DFT results

gas-phase negative ion formation via e⁻ + RuF(NH2) → Ru(NH2) + F⁻ was studied in r²SCAN-D4//ωB97X-D3(BJ) (remark: not checked against measurements), where its 0 K thermochemical limit for the reaction equals 1.88 eV.
Within CCSD(T)//ωB97X-D3(BJ), dissociative ionization of gaseous YH by electron impact to give Y + H⁺ + 2 e⁻ (remark: not checked against measurements; an atom's spin-orbit lowering may be too small) is found to have a 0 K thermochemical limit for the reaction of 16.45 eV.
Within r²SCAN-D4//ωB97X-D3(BJ), the gas-phase dissociative electron attachment e⁻ + MoCl4(NEtMe) → MoCl4⁻ + NEtMe (remark: not checked against measurements) is found to have a 0 K thermochemical limit for the reaction of -0.72 eV.
Within B2GP-PLYP-D3(BJ)//ωB97X-D3(BJ), neutral loss of OH on electron ionization of gaseous VO(OH)3 (products: VO(OH)2⁺ + OH + 2 e⁻) (remark: not checked against measurements) is found to have a 0 K thermochemical limit for the reaction of 12.65 eV.
Within ωB97M-V//ωB97X-D3(BJ), the gas-phase dissociative ionization e⁻ + SeMeBr → SeBr⁺ + CH3 + 2 e⁻ (remark: not checked against measurements) is found to have a 0 K thermochemical limit for the reaction of 11.67 eV.
gas-phase negative ion formation via e⁻ + RuO2 → RuO + O⁻ was studied in CCSD(T)//ωB97X-D3(BJ) (remark: not checked against measurements; some of this molecule's thresholds have a large triples correction), where its 0 K thermochemical limit for the reaction equals 4.13 eV.
Within ωB97M-V//ωB97X-D3(BJ), the gas-phase dissociative electron attachment e⁻ + ZrCl2(OiPr) → ZrCl(OiPr)⁻ + Cl (remark: not checked against measurements) is found to have a 0 K thermochemical limit for the reaction of 4.29 eV.
the gas-phase dissociative ionization e⁻ + Ni(CO)(PMe3) → Ni(CO)⁺ + PMe3 + 2 e⁻ was studied in r²SCAN-D4//ωB97X-D3(BJ) (remark: not checked against measurements; the double hybrid and the other functionals disagree), where its 0 K thermochemical limit for the reaction equals 10.18 eV.
Within PBE0-D3(BJ)//ωB97X-D3(BJ), the process CFClI2(g) + e⁻ → CClI2(g) + F⁺(g) + 2e⁻ is found to have a 0 K thermochemical limit for the reaction of 21.59 eV.
Within ωB97M-V//ωB97X-D3(BJ), dissociative electron attachment to gas-phase MoF2Cl2 yielding MoFCl2⁻ + F (remark: not checked against measurements) is found to have a 0 K thermochemical limit for the reaction of 2.41 eV.
Within PBE0-D3(BJ)//ωB97X-D3(BJ), dissociative electron attachment to gas-phase WH3 yielding WH2⁻ + H (remark: not checked against measurements) is found to have a 0 K thermochemical limit for the reaction of 2.04 eV.
the gas-phase ion-pair formation e⁻ + Zn(nPr) → Zn⁺ + nPr⁻ + e⁻ was studied in r²SCAN-D4//ωB97X-D3(BJ) (remark: not checked against measurements), where its 0 K thermochemical limit for the reaction equals 10.16 eV.
the gas-phase dissociative electron attachment e⁻ + Ga(iPr) → Ga⁻ + iPr was studied in r²SCAN-D4//ωB97X-D3(BJ) (remark: not checked against measurements; an atom's spin-orbit lowering may be too small), where its 0 K thermochemical limit for the reaction equals 1.59 eV.
Within r²SCAN-D4//ωB97X-D3(BJ), the gas-phase dissociative electron attachment e⁻ + AuMe3 → AuMe2 + CH3⁻ (remark: not checked against measurements) is found to have a 0 K thermochemical limit for the reaction of 1.69 eV.
the gas-phase ion-pair formation e⁻ + TaMe3 → TaMe2⁺ + CH3⁻ + e⁻ was studied in PBE0-D3(BJ)//ωB97X-D3(BJ) (remark: not checked against measurements; a ground state's spin is unsure), where its 0 K thermochemical limit for the reaction equals 9.64 eV.
the gas-phase dissociative electron attachment e⁻ + Ru(chd)(CO) → Ru(CO)⁻ + chd (chd: 1,3-cyclohexadiene) was studied in PBE0-D3(BJ)//ωB97X-D3(BJ) (remark: not checked against measurements), where its 0 K thermochemical limit for the reaction equals 1.56 eV.